Simulation summary

Crystal  Symmetry  Theory  Remark  Density of states within about 0.2 eV of the Fermi level [states/eV per atom]
BaAl2Sn2  P4/nmm  r2SCAN  doubtful  0.370